DFT results

- PbSi2Ge3 (I-4m2): PBE E_form 0.17 eV atom⁻¹